{"formula": "Dy2O3 (dysprosium sesquioxide)", "sg": "#206", "case": "substitutional N on the O site (N_O)", "xc": "r2SCAN", "closest nitrogen–oxygen distance, charge state +3 [Å]": 1.28, "distance of the N atom from the lattice site, charge +3 [Å]": 1.07}
{"formula": "Ru2Si", "sg": "#62", "case": "(100) single crystal, in-plane transport perpendicular to [010], fully diffuse surface scattering (p = 0)", "xc": "r2SCAN + a Boltzmann size-effect model", "remark": "not checked against measurements; its bulk resistivity comes from a calculation that missed its lab check", "electrical resistivity at T = 295 K for a square cross-section interconnect line with 5 nm width [uOhm cm]": 76.1, "electrical resistivity at T = 295 K for a square cross-section interconnect line with 10 nm width [uOhm cm]": 60.7, "electrical resistivity at T = 295 K for a square cross-section interconnect line with 20 nm width [uOhm cm]": 53.2}
{"formula": "Si (elemental silicon)", "case": "vacancy complexed with N on a lattice site (Va_Si–N_Si), charge-state-specific ground-state geometry", "xc": "HSE06", "remark": "it may have changed its form", "change in defect formation energy at -2% biaxial strain in the (001) plane, most favorable orientation, charge state +1, Fermi level at the VBM [meV]": -631, "strain-induced shift in formation energy for the lowest-energy defect orientation, uniaxial stress along [110], -1% strain, q = +1, EF = E_VBM [meV]": -214}
{"formula": "the reactant complex of the gas-phase abstraction RhCl(PF3)2 + SiH3 → Rh(PF3)2 + SiH3Cl", "case": "doublet", "xc": "PW6B95-D3(BJ)//ωB97X-D3(BJ)", "remark": "not checked against measurements", "H(298 K) − ΣH(free reactants, 298 K) [kJ/mol]": -180.3}